{"formula": "bond-breaking step that turns adsorbed CH3CCH into adsorbed CH3CC plus hydrogen adatom on Al/Rh-terminated RhAl(110)", "xc": "optB88-vdW//rev-vdW-DF2", "remark": "not checked against measurements", "reaction energy for separately adsorbed reactants and products [eV]": 0.47}
{"formula": "breakdown of CCCC already adsorbed on Al/Co-terminated CoAl(110) into CCC* and adsorbed C", "xc": "rev-vdW-DF2", "remark": "not checked against measurements; the program warned about an electronic state", "reaction energy for separately adsorbed reactants and products [eV]": 0.15}
{"formula": "hydroxylated monoclinic HfO2(001), with 7.6 bridging OH per nm²", "case": "reaction O-H* + (O)2Hf(NEtMe)2* → (O)3Hf(NEtMe)* + HNEtMe (later ligand exchange; following O-H* + Hf(NEtMe)4 → O-Hf(NEtMe)3* + HNEtMe and then O-H* + O-Hf(NEtMe)3* → (O)2Hf(NEtMe)2* + HNEtMe; the grafted Hf is bonded to three O of the surface), 1.06 nm² cell", "xc": "RPBE//r2SCAN+rVV10", "remark": "not checked against measurements", "reaction energy to separated products at the most favourable site found [eV]": -1.15}
{"formula": "the reaction CH3CHCHC(CH3)O* → CH3CCHC(CH3)O* + H* on Co/Si-terminated CoSi(100)", "xc": "rev-vdW-DF2", "remark": "not checked against measurements", "reaction energy for separately adsorbed reactants and products [eV]": 0.57}
{"formula": "the reaction CH3NH2* → CH3NH* + H* on Mo(321)", "xc": "rev-vdW-DF2", "remark": "not checked against measurements", "reaction energy for separately adsorbed reactants and products [eV]": -1.25}
{"formula": "the reaction Ru(CH2C(CH)CH2)* → Ru* + CH2C(CH)CH2* on Ru(10-15)", "xc": "rev-vdW-DF2", "remark": "this method puts whole depositions too far uphill", "reaction energy for separately adsorbed reactants and products [eV]": -0.19}
{"formula": "Si0.75Ge0.25(001)-2×1 with co-adsorbed H on surrounding sites", "case": "reaction Cl* + H* → HCl(g) (recombinative desorption) at the two atoms of one dimer (Si-Cl and Si-H), 2.41 nm² cell", "xc": "ωB97M-V//r2SCAN+rVV10 with a CCSD(T) cluster correction", "remark": "not checked against measurements; one random arrangement of the alloy", "overall reaction energy, products separated [eV]": 3.01, "energy of reaction to the adsorbed products (desorption not included) [eV]": 2.83, "E_des of the gaseous product [eV]": 0.18}
{"formula": "the reaction AlH3F* + TiF3* → TiHF3* + AlH2F* on Al-terminated Al3Ti(110)", "xc": "optB88-vdW//rev-vdW-DF2", "remark": "this method puts whole depositions too far uphill", "reaction energy for separately adsorbed reactants and products [eV]": -0.64}
{"formula": "amorphous Al2O3 surface bearing 7.2 OH groups per nm²", "case": "reaction OH* + PhCOOH → C7H5O2* + H2O (PhCOOH = benzoic acid), 1.11 nm² cell", "xc": "r2SCAN+rVV10", "remark": "not checked against measurements; one patch of a glass that a learned potential made; other bonds change too; the slab has a lower form", "energy of the separated products relative to the separated reactants [eV]": -0.80, "product desorption energy [eV]": 0.47}
{"formula": "loss of one Br atom from adsorbed SiBr2Cl2 to the surface, forming SiBrCl2* and Br*, on Si-terminated WSi2(112) in the tetragonal phase", "xc": "r2SCAN+rVV10//rev-vdW-DF2", "remark": "not checked against measurements", "reaction energy for separately adsorbed reactants and products [eV]": -1.76}
{"formula": "CH3N(CH)CH(ads) → CH3NCH(ads) + CH(ads) on mixed-terminated (Al/Ir) IrAl(110)", "xc": "r2SCAN+rVV10//rev-vdW-DF2", "remark": "not checked against measurements", "reaction energy for separately adsorbed reactants and products [eV]": 0.41}
{"formula": "reaction Co(EtCp)* + H* → Co* + EtCpH* on Si-terminated CoSi2(111)", "case": "EtCpH: 1-ethylcyclopentadiene", "xc": "optB88-vdW//rev-vdW-DF2", "remark": "this method puts whole depositions too far uphill", "reaction energy for separately adsorbed reactants and products [eV]": 1.03}
{"formula": "MoO2(NH2)Br* dissociation to MoO2(NH2)* and Br* on the Mo/N termination of β-Mo2N(001)", "xc": "RPBE//rev-vdW-DF2", "remark": "this method puts whole depositions too far uphill", "reaction energy for separately adsorbed reactants and products [eV]": 0.28}
{"formula": "the reaction TiNCl3* → TiCl3* + N* on N/Ti-terminated TiN(100)", "xc": "r2SCAN+rVV10//rev-vdW-DF2", "remark": "this method puts whole depositions too far uphill", "reaction energy for separately adsorbed reactants and products [eV]": 2.66}
{"formula": "Nb(110) + 0.8 Cl nm⁻² (terrace)", "case": "etch step *NbO + *Cl → NbOCl(g) (the Nb is an adatom, and takes Cl from the terrace), 1.23 nm² cell", "xc": "rev-vdW-DF2//r2SCAN+rVV10", "remark": "not checked against measurements; its electronic state is in doubt", "ΔE_rxn before desorption of the products [eV]": 0.23, "reaction energy to the adsorbed product in its lowest form found [eV]": -0.07}
{"formula": "the reaction CNH2* → CNH* + H* on Si/Ti-terminated C54-TiSi2(131) (axes a < b < c)", "xc": "optB88-vdW//rev-vdW-DF2", "remark": "not checked against measurements", "reaction energy for separately adsorbed reactants and products [eV]": 0.13}
{"formula": "the reaction SiHF* → SiF* + H* on Rh(111)", "xc": "r2SCAN+rVV10//rev-vdW-DF2", "remark": "not checked against measurements; the slab's lower magnetic state isn't used", "reaction energy for separately adsorbed reactants and products [eV]": -1.04}
{"formula": "silicon-rich a-SiN:H ([H] = 13 at.%, cell composition Si52N56H16)", "case": "reaction Si-N + H2 → Si-H + H-N of one molecule with one Si-N bond, at one 1.85 Å bond picked for a low transition state, with the attacked Si bonded to 4 N, and the leaving N to 3 Si at angles of 110° and 131° to the bond", "xc": "r2SCAN+rVV10", "remark": "this method missed its lab check on reaction energies; the glass is a bond-switching model", "E(product) − E(empty glass) − E(free molecule) [eV]": -0.43}
{"formula": "bare W(110)", "case": "reaction Mo(CO)6 → Mo(CO)5* + CO* at a full inhibitor layer of trimethoxy(propyl)silane (bound by Si(nPr)(OMe)3 → SiC5H13O2* + CH2O* + ½ H2; 2.0 per nm²), less one molecule per cell,, 1.48 nm² cell", "xc": "rev-vdW-DF2//r2SCAN+rVV10", "remark": "not checked against measurements; the reference layer relaxed to a lower form", "ΔE_r for forming the adsorbed products from the non-interacting reactants [eV]": -4.48}
{"formula": "SiHCl3(ads) → SiHCl2(ads) + Cl(ads) on Si-terminated TaSi2(10-12)", "xc": "optB88-vdW//rev-vdW-DF2", "remark": "not checked against measurements", "reaction energy for separately adsorbed reactants and products [eV]": -0.84}
{"formula": "Langmuir–Hinshelwood reaction PtCl2(CO)2* + SiCl3* → PtCl(CO)2* + SiCl4* on the Si termination of PtSi(011) (axis convention b < a < c)", "xc": "optB88-vdW//rev-vdW-DF2", "remark": "this method puts whole depositions too far uphill; a pose with a barely broken bond is lower; a bond is so stretched that an adsorbate may be little more than its pieces", "reaction energy for separately adsorbed reactants and products [eV]": 0.20}
{"formula": "hydrogenated amorphous silicon, with 10% H (modelled as H12Si108)", "case": "reaction Si-Si + NH3 → Si-NH2 + H-Si of one molecule with one Si-Si bond, at one 2.37 Å bond picked as typical, with the attacked Si bonded to 4 Si, and the leaving Si to 4 Si at angles of 90°, 96° and 116° to the bond", "xc": "rev-vdW-DF2 on r2SCAN+rVV10 geometries", "remark": "the same calculation in r2SCAN+rVV10 missed its lab check on reaction energies; a learned potential made the glass; other bonds change too; some cells of the glass have a lower form", "E(product) − E(empty glass) − E(free molecule) [eV]": 0.76}
{"formula": "amorphous TiO2 surface bearing 4.1 OH groups per nm²", "case": "reaction O-H* + MoCp2H2 → O-MoH2(C5H5)* + CpH (MoCp2H2 = bis(cyclopentadienyl)dihydridomolybdenum), 1.46 nm² cell", "xc": "HSE06-D3(BJ)//r2SCAN+rVV10", "remark": "not checked against measurements; one patch of a glass that a learned potential made", "ΔE_r for forming the adsorbed products from the non-interacting reactants [eV]": -0.02, "energy of the separated products relative to the separated reactants [eV]": 0.54, "ΔE_rxn (separated reactants → separated products, surface annealed) [eV]": 0.42, "product desorption energy [eV]": 0.56}
{"formula": "N2H4(ad) → 2 NH2(ad) on Ir(111) (NH precoverage: 3.9 nm⁻²)", "case": "1.03 nm² cell", "xc": "optB88-vdW//rev-vdW-DF2", "remark": "not checked against measurements; the layer has a lower arrangement that the search missed; the search may have missed a lower arrangement of the layer", "reaction energy for separately adsorbed reactants and products [eV]": -0.79}
{"formula": "disordered RuO2 layer on Ru(0001), with 3.8 OH per nm² (a model of ruthenium's native oxide)", "case": "reaction O-H* + Hf(NMe2)4 → O-Hf(NMe2)3* + HNMe2 (Hf(NMe2)4 = tetrakis(dimethylamido)hafnium) at a full inhibitor layer of aniline (bound by aniline + OH* → C6H6N* + H2O; 3.8 per nm²), less one molecule per cell,, 1.57 nm² cell", "xc": "rev-vdW-DF2//r2SCAN+rVV10", "remark": "not checked against measurements; its electronic state is in doubt; one patch of a glass that a learned potential made", "ΔE_r for forming the adsorbed products from the non-interacting reactants [eV]": -1.09, "energy of the separated products relative to the separated reactants [eV]": -0.84}
{"formula": "clean Si(001)-(2×1) capped with a single atomic layer of Ge", "case": "reaction Al (second layer) + Ge (top layer) → Al (top layer) + Ge (second layer) (direct exchange between the top two layers; the two bonded atoms swap places directly, with no adatom or vacancy to help), 2.36 nm² cell", "xc": "r2SCAN+rVV10", "remark": "not checked against measurements", "E_rxn [eV]": -0.37, "best-site reaction energy to the product, among the sites sampled [eV]": -0.46}
{"formula": "methylated amorphous SiO2 with 2.8 Si-CH3/nm² and 1.4 OH/nm² (model of SiOCH)", "case": "reaction [C2H3O2]* + RuCp2 → C5H5* + [C2H3O2]Ru(C5H5) (RuCp2 = bis(cyclopentadienyl)ruthenium) at a full inhibitor layer of acetic acid (bound by AcOH + OH* → C2H3O2* + H2O; 0.7 per nm²), 1.45 nm² cell", "xc": "HSE06-D3(BJ)//r2SCAN+rVV10", "remark": "not checked against measurements; one patch of a glass that a learned potential made; the by-product is still bonded; the slab may have a lower form", "reaction energy ΔE_r from isolated reactants to the intermediate before by-product release [eV]": 2.22}
{"formula": "the reaction SiBrI* → SiBr* + I* on Si-terminated NbSi2(10-12)", "xc": "optB88-vdW//rev-vdW-DF2", "remark": "not checked against measurements", "reaction energy for separately adsorbed reactants and products [eV]": -0.94}
{"formula": "reaction Al(C2H5)3Cl* + Ta(CH3)3Cl* → Ta(C2H5)(CH3)3Cl* + Al(C2H5)2Cl* on the Al-terminated Al3Ta(110) surface", "xc": "rev-vdW-DF2", "remark": "this method puts whole depositions too far uphill", "reaction energy for separately adsorbed reactants and products [eV]": 0.26}
{"formula": "pristine Cu(111)", "case": "reaction [C5H7O2]* + Hf(NEtMe)4 → NEtMe* + [C5H7O2]Hf(NEtMe)3* (Hf(NEtMe)4 = tetrakis(ethylmethylamido)hafnium) at a full inhibitor layer of acetylacetone (enol) (bound by Hacac → C5H7O2* + ½ H2; 2.7 per nm²), less one molecule per cell,, 1.48 nm² cell", "xc": "optB88-vdW//r2SCAN+rVV10", "remark": "not checked against measurements; a product has no bond to the surface, and might desorb", "ΔE_r for forming the adsorbed products from the non-interacting reactants [eV]": -2.30}
{"formula": "the reaction cyclo[CH2CH2CH2CH2CH]* → cyclo[CH2CH2CH2CHCH]* + H* on Ni/Si-terminated NiSi(010) (axes b < a < c)", "xc": "RPBE//rev-vdW-DF2", "remark": "not checked against measurements", "reaction energy for separately adsorbed reactants and products [eV]": -0.25}
{"formula": "NH2/NH-terminated amorphous Si3N4 (4.3 NH2/nm², 4.3 NH/nm²)", "case": "reaction [C5H7O2]* + MoCl5 → Cl* + [C5H7O2]MoCl4 at a full inhibitor layer of acetylacetone (enol) (bound by Hacac + NH2* → C5H7O2* + NH3; 3.4 per nm²), 1.16 nm² cell", "xc": "optB88-vdW//r2SCAN+rVV10", "remark": "not checked against measurements; its edge-sharing tetrahedra may be unusually reactive; one patch of a glass that a learned potential made; the slab has a lower form", "ΔE_r for forming the adsorbed products from the non-interacting reactants [eV]": -0.26, "energy of the separated products relative to the separated reactants [eV]": -0.54}